At the SevenNet-0 (machine-learned potential) level, Au₇CdInGa₂ (C2, monoclinic) (remark: doubtful: the cell and its end members may not have kept one structure) shows a mixing energy relative to Au₇In₂Ga₂ and Au₇Cd₂Ga₂ in the C2/m structure of -1.802 meV/atom.